Calculated properties

SnCuAu2 (P21/m, monoclinic) | DFT-PBEsol | formation energy per atom -0.08 eV/atom
AlInN2 (R-3m, rhombohedral) | PET-MAD-S 1.6 (machine-learned potential) | formation energy per atom -0.56 eV/atom
AlTlF4 (I4/mcm, tetragonal) | PET-MAD-S 1.6 (machine-learned potential) | formation energy per atom -3.28 eV/atom
Al2BiVO6 (R3, rhombohedral) | DFT (LDA) | formation energy per atom -2.50 eV/atom
NiLi3B3O7 (P-1, triclinic) | PBE+U | formation energy per atom -2.52 eV/atom
Bi2Sb2S3Te3 (Cm) | DFT-PBE (remark: doubtful: it includes the strain energy of another functional's geometry) | formation energy per atom -0.17 eV/atom
PdCoGe2 (P21, monoclinic) | DFT-PBE | formation energy per atom -0.20 eV/atom
ReWTe4, two-dimensional crystal | PET-MAD-S 1.6 (machine-learned potential) | formation energy per atom 0.01 eV/atom